compound	case	theory	harmonic wave number of the lowest-energy mode in the band [1/cm]	highest harmonic frequency in the band [1/cm]
otherwise hydrogen-terminated Si(110) surface	band of the bend of SiH bonded to three Si (2 modes per cell) at the reacting site before the step SbH3(g) → SbH2* + H* (at two bonded surface atoms (bare Si and bare Si)), 1.3 nm² cell	r2SCAN+rVV10	615	631